Crystal	Symmetry	Theory	Result
NpGa3	Pm-3m	DFT (r2SCAN)	principal component of the electric field gradient at the gallium site 8.80 ×10²¹ V/m²; EFG asymmetry parameter η at the Ga site 0.23; Ga quadrupolar coupling constant C_Q (absolute value) 36.4 MHz; position of the highest-frequency peak in the gallium NQR spectrum 18.4 MHz
TlVF2 (thallium vanadium fluoride)	#166	r²SCAN+U+rVV10	principal component of the electric field gradient at the thallium site 37.3 ×10²¹ V/m²; EFG asymmetry parameter η at the Tl site 0.09; principal component of the electric field gradient at the vanadium site 1.45 ×10²¹ V/m²; EFG asymmetry parameter η at the V site 0.07; V quadrupolar coupling constant C_Q (absolute value) 1.82 MHz; position of the highest-frequency peak in the vanadium NQR spectrum 0.391 MHz
RbPaN2 (rubidium protactinium nitride)	#166	DFT (r2SCAN)	principal component of the electric field gradient at the nitrogen site 2.01 ×10²¹ V/m²; EFG asymmetry parameter η at the N site 0.00; N quadrupolar coupling constant C_Q (absolute value) 0.995 MHz; position of the highest-frequency peak in the nitrogen NQR spectrum 0.746 MHz
Hf2Ti2N3 (hafnium titanium nitride)	#12	DFT (r2SCAN)	principal component of the electric field gradient at the hafnium site 3.19 ×10²¹ V/m²; EFG asymmetry parameter η at the Hf site 0.70; Hf quadrupolar coupling constant C_Q (absolute value) 260 MHz; position of the highest-frequency peak in the hafnium NQR spectrum 52.9 MHz; principal component of the electric field gradient at the titanium site -3.13 ×10²¹ V/m²; EFG asymmetry parameter η at the Ti site 0.51
Pt3Zn intermetallic	#12	DFT (r2SCAN)	principal component of the electric field gradient at the zinc site -3.05 ×10²¹ V/m²; EFG asymmetry parameter η at the Zn site 0.51; Zn quadrupolar coupling constant C_Q (absolute value) 9.01 MHz; position of the highest-frequency peak in the zinc NQR spectrum 2.58 MHz
Ta3WB4 (tantalum tungsten boride)	#38	DFT (r2SCAN)	principal component of the electric field gradient at the tungsten site 10.3 ×10²¹ V/m²; EFG asymmetry parameter η at the W site 0.08
C11H15ClN4	#4	r²SCAN+rVV10	principal component of the electric field gradient at the chlorine site 0.57 ×10²¹ V/m²; EFG asymmetry parameter η at the Cl site 0.57; Cl quadrupolar coupling constant C_Q (absolute value) 1.12 MHz; position of the highest-frequency peak in the chlorine NQR spectrum 0.588 MHz
YSc4Mg2	Cmmm	DFT (r2SCAN)	principal component of the electric field gradient at the yttrium site 4.86 ×10²¹ V/m²; EFG asymmetry parameter η at the Y site 0.40; principal component of the electric field gradient at the magnesium site 1.56 ×10²¹ V/m²; EFG asymmetry parameter η at the Mg site 0.22; Mg quadrupolar coupling constant C_Q (absolute value) 7.50 MHz; position of the highest-frequency peak in the magnesium NQR spectrum 2.23 MHz
Pd2InSi (palladium indium silicide)	#59	DFT (r2SCAN)	principal component of the electric field gradient at the palladium site 4.39 ×10²¹ V/m²; EFG asymmetry parameter η at the Pd site 0.79; Pd quadrupolar coupling constant C_Q (absolute value) 70.1 MHz; position of the highest-frequency peak in the palladium NQR spectrum 19.2 MHz; principal component of the electric field gradient at the indium site -5.96 ×10²¹ V/m²; EFG asymmetry parameter η at the In site 0.14
WO2F	#15	r²SCAN+U	principal component of the electric field gradient at the fluorine site 16.2 ×10²¹ V/m²; EFG asymmetry parameter η at the F site 0.01
C16H16ClNO2S	P-1	r²SCAN+rVV10	principal component of the electric field gradient at the nitrogen site -7.80 ×10²¹ V/m²; EFG asymmetry parameter η at the N site 0.26; N quadrupolar coupling constant C_Q (absolute value) 3.86 MHz; position of the highest-frequency peak in the nitrogen NQR spectrum 3.14 MHz; principal component of the electric field gradient at the sulfur site -1.46 ×10²¹ V/m²; EFG asymmetry parameter η at the S site 0.11
Ba3CaPa2N6 (barium calcium protactinium nitride)	#12	DFT (r2SCAN)	principal component of the electric field gradient at the calcium site 3.14 ×10²¹ V/m²; EFG asymmetry parameter η at the Ca site 0.50; Ca quadrupolar coupling constant C_Q (absolute value) 3.10 MHz; position of the highest-frequency peak in the calcium NQR spectrum 0.648 MHz
Tl2HfSnS5 (thallium hafnium tin sulfide)	#36	r²SCAN+rVV10	principal component of the electric field gradient at the hafnium site 8.35 ×10²¹ V/m²; EFG asymmetry parameter η at the Hf site 0.61; Hf quadrupolar coupling constant C_Q (absolute value) 680 MHz; position of the highest-frequency peak in the hafnium NQR spectrum 140 MHz; principal component of the electric field gradient at the tin site -15.3 ×10²¹ V/m²; EFG asymmetry parameter η at the Sn site 0.12
Cd2PtO4	Pbam	DFT (r2SCAN)	principal component of the electric field gradient at the cadmium site 7.41 ×10²¹ V/m²; EFG asymmetry parameter η at the Cd site 0.96
Cr2ZrO7 (chromium zirconium oxide)	#58	r²SCAN+U	principal component of the electric field gradient at the chromium site 0.35 ×10²¹ V/m²; EFG asymmetry parameter η at the Cr site 0.26; Cr quadrupolar coupling constant C_Q (absolute value) 1.28 MHz; position of the highest-frequency peak in the chromium NQR spectrum 0.646 MHz; principal component of the electric field gradient at the zirconium site 0.50 ×10²¹ V/m²; EFG asymmetry parameter η at the Zr site 0.68
TlMoO6P	#70	DFT (r2SCAN)	principal component of the electric field gradient at the thallium site -5.71 ×10²¹ V/m²; EFG asymmetry parameter η at the Tl site 0.54; principal component of the electric field gradient at the molybdenum site -6.45 ×10²¹ V/m²; EFG asymmetry parameter η at the Mo site 0.86; Mo quadrupolar coupling constant C_Q (absolute value) 3.43 MHz; position of the highest-frequency peak in the molybdenum NQR spectrum 0.929 MHz
Cs2SrCaCl6 (cesium strontium calcium chloride)	#225	r²SCAN+rVV10	principal component of the electric field gradient at the cesium site 0.00 ×10²¹ V/m²; principal component of the electric field gradient at the strontium site 0.00 ×10²¹ V/m²; principal component of the electric field gradient at the calcium site 0.00 ×10²¹ V/m²; principal component of the electric field gradient at the chlorine site 2.07 ×10²¹ V/m²; EFG asymmetry parameter η at the Cl site 0.00; Cl quadrupolar coupling constant C_Q (absolute value) 4.09 MHz
Ca2BiRhO6 (calcium bismuth rhodium oxide)	#14	DFT (r2SCAN)	principal component of the electric field gradient at the calcium site -2.84 ×10²¹ V/m²; EFG asymmetry parameter η at the Ca site 0.61; Ca quadrupolar coupling constant C_Q (absolute value) 2.80 MHz; position of the highest-frequency peak in the calcium NQR spectrum 0.576 MHz; principal component of the electric field gradient at the bismuth site -6.44 ×10²¹ V/m²; EFG asymmetry parameter η at the Bi site 0.42
Tl2MgSnO6 (thallium magnesium tin oxide)	#146	DFT (r2SCAN)	principal component of the electric field gradient at the magnesium site 0.21 ×10²¹ V/m²; EFG asymmetry parameter η at the Mg site 0.00; Mg quadrupolar coupling constant C_Q (absolute value) 1.01 MHz; position of the highest-frequency peak in the magnesium NQR spectrum 0.304 MHz; principal component of the electric field gradient at the tin site 1.09 ×10²¹ V/m²; EFG asymmetry parameter η at the Sn site 0.00
SrMnO4	P21/c	r²SCAN+U	principal component of the electric field gradient at the strontium site 5.01 ×10²¹ V/m²; EFG asymmetry parameter η at the Sr site 0.41; Sr quadrupolar coupling constant C_Q (absolute value) 37.0 MHz; position of the highest-frequency peak in the strontium NQR spectrum 6.08 MHz; principal component of the electric field gradient at the manganese site 9.36 ×10²¹ V/m²; EFG asymmetry parameter η at the Mn site 0.64
MgPt6Sb	P4/mmm	DFT (r2SCAN)	principal component of the electric field gradient at the magnesium site -0.19 ×10²¹ V/m²; EFG asymmetry parameter η at the Mg site 0.00; Mg quadrupolar coupling constant C_Q (absolute value) 0.890 MHz; position of the highest-frequency peak in the magnesium NQR spectrum 0.267 MHz
Ca2Ta2O7	Fd-3m	DFT (r2SCAN)	principal component of the electric field gradient at the calcium site -9.08 ×10²¹ V/m²; EFG asymmetry parameter η at the Ca site 0.00; Ca quadrupolar coupling constant C_Q (absolute value) 8.95 MHz; position of the highest-frequency peak in the calcium NQR spectrum 1.92 MHz; principal component of the electric field gradient at the tantalum site 6.61 ×10²¹ V/m²; EFG asymmetry parameter η at the Ta site 0.00
HfPdSn	P63mc	DFT (r2SCAN)	principal component of the electric field gradient at the hafnium site -4.82 ×10²¹ V/m²; EFG asymmetry parameter η at the Hf site 0.00; Hf quadrupolar coupling constant C_Q (absolute value) 393 MHz; position of the highest-frequency peak in the hafnium NQR spectrum 84.2 MHz; principal component of the electric field gradient at the palladium site -0.88 ×10²¹ V/m²; EFG asymmetry parameter η at the Pd site 0.00
V6PtAu	Pm-3	DFT (r2SCAN)	principal component of the electric field gradient at the vanadium site 0.89 ×10²¹ V/m²; EFG asymmetry parameter η at the V site 0.79; V quadrupolar coupling constant C_Q (absolute value) 1.11 MHz; position of the highest-frequency peak in the vanadium NQR spectrum 0.223 MHz
LaRh2Ga intermetallic	#166	DFT (r2SCAN)	principal component of the electric field gradient at the lanthanum site -13.8 ×10²¹ V/m²; EFG asymmetry parameter η at the La site 0.00; La quadrupolar coupling constant C_Q (absolute value) 68.8 MHz; position of the highest-frequency peak in the lanthanum NQR spectrum 14.8 MHz; principal component of the electric field gradient at the rhodium site 7.16 ×10²¹ V/m²; EFG asymmetry parameter η at the Rh site 0.00
AgCuS	Pnma	DFT (r2SCAN)	principal component of the electric field gradient at the silver site -12.4 ×10²¹ V/m²; EFG asymmetry parameter η at the Ag site 0.13; principal component of the electric field gradient at the copper site 11.1 ×10²¹ V/m²; EFG asymmetry parameter η at the Cu site 0.06; Cu quadrupolar coupling constant C_Q (absolute value) 59.1 MHz; position of the highest-frequency peak in the copper NQR spectrum 29.5 MHz
CsPaSe2Cl	P21/m	r²SCAN+rVV10	principal component of the electric field gradient at the cesium site -6.53 ×10²¹ V/m²; EFG asymmetry parameter η at the Cs site 0.69; Cs quadrupolar coupling constant C_Q (absolute value) 0.541 MHz; position of the highest-frequency peak in the cesium NQR spectrum 0.110 MHz; principal component of the electric field gradient at the chlorine site 3.19 ×10²¹ V/m²; EFG asymmetry parameter η at the Cl site 0.61
FeNi3Pt2 intermetallic	#69	DFT (r2SCAN)	principal component of the electric field gradient at the iron site 4.03 ×10²¹ V/m²; EFG asymmetry parameter η at the Fe site 0.23
Sc4Mg3Al intermetallic	#166	DFT (r2SCAN)	principal component of the electric field gradient at the aluminum site -0.11 ×10²¹ V/m²; EFG asymmetry parameter η at the Al site 0.00; Al quadrupolar coupling constant C_Q (absolute value) 0.403 MHz; position of the highest-frequency peak in the aluminum NQR spectrum 0.121 MHz
CaYPd5Si2 (calcium yttrium palladium silicide)	#123	DFT (r2SCAN)	principal component of the electric field gradient at the silicon site 1.00 ×10²¹ V/m²; EFG asymmetry parameter η at the Si site 0.00
ScRaNaSi2O7	#11	DFT (r2SCAN)	principal component of the electric field gradient at the scandium site 0.92 ×10²¹ V/m²; EFG asymmetry parameter η at the Sc site 0.54; Sc quadrupolar coupling constant C_Q (absolute value) 4.88 MHz; position of the highest-frequency peak in the scandium NQR spectrum 1.01 MHz
Mg6AlSn	Amm2	DFT (r2SCAN)	principal component of the electric field gradient at the aluminum site 1.56 ×10²¹ V/m²; EFG asymmetry parameter η at the Al site 0.08; Al quadrupolar coupling constant C_Q (absolute value) 5.53 MHz; position of the highest-frequency peak in the aluminum NQR spectrum 1.66 MHz; principal component of the electric field gradient at the tin site 3.44 ×10²¹ V/m²; EFG asymmetry parameter η at the Sn site 0.82